DFT results

1. association complex formed by MoCl5 and Al(CH3)3 in the gas phase before they exchange ligands to yield Mo(CH3)Cl4 and Al(CH3)2Cl, doublet: PW6B95-D3(BJ)//ωB97X-D3(BJ) (remark: not checked against measurements) enthalpy relative to the separated reactants at 298 K -38.7 kJ mol⁻¹
2. complex of Zr(SiHCl2)Cl3 with HCl resulting from gas-phase silyl group transfer between ZrCl4 and SiH2Cl2, singlet: r2SCAN-D4//ωB97X-D3(BJ) (remark: not checked against measurements) enthalpy relative to the separated reactants at 298 K 162.0 kJ mol⁻¹
3. freestanding (-111)-oriented monoclinic HfO2 (P21/c) thin film with a thickness of 5 cation layers, with 4 HF taken up on each face per 44 Å² cell: PBEsol on r2SCAN+rVV10 geometries (remark: not checked against measurements) surface formation energy (mean of both faces, relative to the crystal and free HF at 0 K) -1.00 J/m2, energy above the monoclinic bulk (space group P21/c), with HF referenced to the free molecule at 0 K -273.1 meV per cation, energy of adsorption on the initially bare film, per HF (negative when energetically favoured) -1.484 eV
4. a-InGaZnO (In:Ga:Zn = 5:1:6), Zn atom (bonded to 5 O; 2.96 Å from the defect) at interstitial H (charge -1; as H on metal; nearest metals In at 1.9 Å, In at 1.9 Å, In at 2.8 Å, Zn at 3.0 Å and Zn at 3.2 Å): HSE06 on r2SCAN geometries (remark: such values missed their lab check; a learned potential made the glass; usually not the lowest form at this charge; the sign means little, as η is near 1) ⁶⁷Zn quadrupolar coupling constant C_Q -10.9 MHz